Crystal; Space group; System; Method; Remark; Log10 of the vacancies per host atom needed to trap half of the H (100 °C); Log10 of the vacancies per host atom needed to trap half of the H (400 °C); Log10 of the vacancies per host atom needed to trap half of the H (800 °C)
Ti3SiC2 (titanium carbosilicide); P63/mmc, hexagonal; H at a vacancy trap on the Ti sublattice, lowest-energy Ti site; r2SCAN+rVV10 on rescaled r2SCAN geometries; "not checked against measurements; the lone vacancy reconstructs, with one Si atom moved from its own site to a site of Ti"; -17.7; -9.8; -6.1
NiSi2; Fm-3m; H trapped at a vacancy of Ni; r²SCAN; not checked against measurements; -11.1; -6.6; -4.3